DFT results

crystal, symmetry, case, theory, remark, net spin moment of the cell [μB], largest spin moment on one atom [μB]
Ag₅InF₈ (silver indium fluoride), "I4̄, no. 82", "neutral Ag vacancy defect (Vac_Ag) (4-fold site), 28-atom cell", r²SCAN+SOC, doubtful, 0.033, 0.014
M-type LuTaO4, C2/c, "Al substituting for Ta, 1 in 4", r²SCAN+rVV10, -, 2, 0.654
ordered In₀.₂₅Al₀.₇₅P₀.₇₅As₀.₂₅, "C2, no. 5", "neutral Al vacancy defect (Vac_Al) (next to 1 As and 3 P), 48-atom cell", DFT-PBEsol, -, 1, 0.138
MgCd₂Zn₄O₇ (magnesium cadmium zinc oxide), "Cm, no. 8", "neutral Cd vacancy defect (Vac_Cd) (site 2 of 2), 42-atom cell", LDA+U, "doubtful: the moment doesn't fit the electron count, so bands are partly filled on this k-mesh", 1.526, 0.069
Li3CuCl4, R3m, "O substituting for Cl (site 4 of 4), 1 in 16", DFT-r2SCAN, -, 1, 0.346
ordered Cd₀.₅Hg₀.₅S₀.₆₂₅Te₀.₃₇₅, "Pm, no. 6", "Bi at the Te position (Bi_Te) (site 1 of 3), 1 in 6", DFT-r2SCAN, "doubtful: the moment doesn't fit the electron count, so bands are partly filled on this k-mesh", 0.667, 0.174
ordered In₀.₂₅Ga₀.₇₅As₀.₅Sb₀.₅, "C2, no. 5", "Ti at the In position (Ti_In), 1 in 4", DFT (LDA), "doubtful: the moment doesn't fit the electron count, so bands are partly filled on this k-mesh", 0.889, 0.818
Sc-Fe-Pt compound Sc₂FePt, "Fm3̄m, no. 225", "Ni at the Fe position (Ni_Fe), 1 in 8", DFT-r2SCAN, doubtful, 4.606, 1.666
α-V₂O₅, "Pmmn, no. 59", "P at the O position (P_O) (2-fold site), 5% P", DFT-HSE06, -, 3, 0.789
MgCdZnO₃ (magnesium cadmium zinc oxide), "C2/m, no. 12", "Ag at the Mg position (Ag_Mg), 1 in 6", r²SCAN+rVV10, -, 1, 0.430
Mn2Cl2BrI, Cm, "Cu substituting for Mn (next to 3 Br and 3 Cl), 1 in 8", r²SCAN+rVV10, "doubtful: the moment doesn't fit the electron count, so bands are partly filled on this k-mesh", 4.227, 4.572
ordered GeS₁.₅Se₀.₅, "Cm, no. 8", "I at the Se position (I_Se), 1 in 6", r²SCAN+D3(BJ), -, 1, 0.124
β-MnB₄O₇, -, "Si at the B position (Si_B) (site 1 of 2), 1 in 16", DFT (LDA), -, 19, 4.346
PbAl₂ZrO₆ (lead aluminum zirconium oxide), "R3, no. 146", "neutral antisite Zr on the Pb sublattice (Zr_Pb), 70-atom cell", DFT-PBEsol, -, 2, 0.370
In2PAs, Pmm2, "neutral In-on-P antisite (site 2 of 3), 32-atom cell", DFT-r2SCAN, "doubtful: the moment doesn't fit the electron count, so bands are partly filled on this k-mesh", 1.781, 0.275
GaLaOSe₂, "Pca2₁, no. 29", "Ge at the Ga position (Ge_Ga), 1 in 8", r²SCAN+D3(BJ), -, 1, 0.172
SiP₂O₇, "P2₁/c, no. 14", "Ga at the Si position (Ga_Si), 1 in 4", DFT-r2SCAN, -, 0.928, 0.075
YSc₂In₃N₆ (yttrium scandium indium nitride), "Pmm2, no. 25", "C at the N position (C_N) (site 3 of 6), 1 in 12", DFT-PBEsol, doubtful, 0.374, 0.129
AlAgSiSe₄, "I4̄, no. 82", "Mn at the Ag position (Mn_Ag), 1 in 5", r²SCAN+rVV10, -, 4, 3.951
BaAl2O4, P6322, "Br substituting for O (5-fold site), 12.5% Br", MGGAC, -, 0.996, 0.133
CdAl₂SnO₆ (cadmium aluminum tin oxide), "R3, no. 146", "Tl at the Cd position (Tl_Cd), 1 in 7", DFT (LDA), "doubtful: the moment doesn't fit the electron count, so bands are partly filled on this k-mesh", 0.749, 0.362
spinel CdIn2O4, Fd-3m, "Zn substituting for In, 1 in 16", DFT-PBEsol, -, 1, 0.109
PdAgO₂ (palladium silver oxide), "C2/m, no. 12", "neutral Pd vacancy defect (Vac_Pd) (4-fold site), 24-atom cell", SCAN, "doubtful: the moment doesn't fit the electron count, so bands are partly filled on this k-mesh", 1.514, 0.223
PbCd₇S₈ (lead cadmium sulfide), "Amm2, no. 38", "neutral Cd vacancy defect (Vac_Cd) (site 3 of 4), 32-atom cell", PBEsol+D3(BJ), doubtful, 0.113, 0.016